Calculated properties

crystal  symmetry  theory  result
CaSO4  I41/a  r2SCAN  mean Bader basin volume V_Bader of Ca 11.8 Å3; mean Bader basin volume V_Bader of S 3.2 Å3; mean Bader basin volume V_Bader of O 13.3 Å3
C2H6N8O3Pb  P21/c  r2SCAN + SOC  hole-band spin splitting 0.00 meV; α (VB spin splitting) 0.00 eV Å; conduction-band spin splitting 0.00 meV; conduction-band spin-splitting coefficient α 0.00 eV Å
InZrY2  P4/mmm  r2SCAN  calculated VBM–CBM gap 0.00 eV
Ni2MnPtO8  P2/m  r2SCAN+U  magnetic moment 0.25 μ_B/atom